Calculated properties

formula & space group & system & functional & remark & result \\
\hline
SrPbCl$_{4}$ & P4/mmm, tetragonal & in the unit cell of BaPbCl$_{4}$ & DD-RSH-CAM+SOC & - & theoretical band gap 5.12 eV \\
Na2LaBiTe2S2 & P2/m & - & MS2 & doubtful & CBM effective mass 0.24 m0 \\
CuBiS$_{2}$ & R$\bar{3}$m, rhombohedral & - & r2SCAN+D4 & - & softest optical mode frequency at q = 0 (negative if unstable) 47.76 cm^-1; average ε$_{∞}$ 8.555; long-wavelength refractive index n$_{∞}$ averaged over polarisation directions 2.925 \\
Ga$_{4}$AlP$_{3}$Sb$_{2}$ & R3m, rhombohedral & - & DFT (r2SCAN) & - & ρ 4.524 g/cm^3; average nearest-neighbor distance 2.431 Å; a 4.055 Å; lattice parameter c 49.67 Å; mean distance between the phosphorus site and the 4 closest atoms 2.426 Å \\
BaSrCrTaO$_{6}$ & F$\bar{4}$3m, cubic & - & DFT-PBEsol & not the ground state & atomic volume 12.4 Å^3/atom \\
BaMnGa2Ge & P4/mmm & +2.4% biaxial strain in the (100) plane & N12 & - & atomic volume 20.9 Å^3/atom \\
ZnCrO$_{4}$ (zinc chromate) & P2/c, monoclinic & - & DFT (r2SCAN) & - & softest optical mode frequency at q = 0 (negative if unstable) -100.9 cm^-1 \\
LaCo$_{4}$Al & Cmmm, orthorhombic & - & DFT-PBEsol & - & atomic volume 14.4 Å^3/atom \\
Li$_{3}$SbTe$_{4}$ & I$\bar{4}$2m, tetragonal & - & DFT (r2SCAN) & - & ρ 4.179 g/cm^3; average nearest-neighbor distance 2.746 Å; a 6.514 Å; lattice parameter c 12.23 Å; mean distance between the tellurium site and the 4 closest atoms 2.765 Å \\
InAl$_{5}$N$_{4}$As$_{2}$ & R3, rhombohedral & - & vdW-DF3-opt2 & - & atomic volume 16.0 Å^3/atom \\
InAlMo$_{2}$O$_{8}$ & P$\bar{3}$m1, trigonal & under biaxial strain of -0.5% in the (0001) plane & DFT (r2SCAN) & - & atomic volume 16.1 Å^3/atom \\
WTiSi2 & Imm2 & - & r2SCAN+D3(BJ)-ATM+SOC & - & atomic volume 14.5 Å^3/atom \\
In4N2PAs & P-42m & - & DFT-PBEsol & without LO-TO splitting & highest-frequency Γ mode without LO–TO splitting 441 cm^-1 \\
Al$_{4}$P$_{2}$AsSb & P3m1, trigonal & - & DFT (LDA) & - & CBM effective mass 0.35 m0 \\
In$_{2}$GaP$_{3}$ & I$\bar{4}$m2, tetragonal & pressure: 2 GPa & optB88-vdW & - & atomic volume 24.3 Å^3/atom \\
ZrGa2-type TiAl$_{2}$ & - & - & DFT (LDA) & - & softest optical mode frequency at q = 0 (negative if unstable) 224.9 cm^-1 \\
InTaO$_{4}$ (indium tantalate) & P2$_{1}$/c, monoclinic & - & DFT-PBEsol & - & theoretical band gap 3.58 eV \\
TiSi$_{3}$C$_{4}$ & P$\bar{4}$m2, tetragonal & - & DFT (r2SCAN) & - & a 3.131 Å; lattice parameter c 8.992 Å; ρ 3.393 g/cm^3; average nearest-neighbor distance 1.908 Å \\
W$_{4}$TiC$_{5}$ & P$\bar{6}$m2, hexagonal & - & DFT-PBEsol & - & elastic stiffness constant C$_{33}$ 873.3 GPa; elastic stiffness constant C$_{44}$ 180.2 GPa; ν (Hill average) 0.252; longitudinal acoustic velocity (polycrystalline average) 6.917 km s⁻¹; S-wave velocity of the polycrystalline material 3.982 km s⁻¹; Debye temperature from elastic constants 604.8 K \\
Pt$_{2}$SSe$_{3}$ & Cm, monoclinic & pressure: 6 GPa & rVV10 & - & DOS within ~0.2 eV of E$_{F}$ 0.217 states/eV per atom \\
InAl$_{2}$S$_{3}$ & C2/m, monoclinic & - & HSE06+D3(BJ) & - & softest optical mode frequency at q = 0 (negative if unstable) 61.22 cm^-1 \\
Ir$_{3}$Ge & I4/mcm, tetragonal & in the unit cell of Ir$_{3}$Si & DFT-PBEsol & - & DOS within ~0.2 eV of E$_{F}$ 0.553 states/eV per atom \\
B2 cobalt aluminide & - & - & HSE03 & - & DOS within ~0.2 eV of E$_{F}$ 0.225 states/eV per atom; mean magnitude of the group velocity on the Fermi surface 3.406 10⁵ m/s \\
SrSc$_{2}$S$_{4}$ & I422, tetragonal & in the unit cell of SrAl$_{2}$S$_{4}$ & DFT-PBEsol & - & theoretical band gap 1.17 eV \\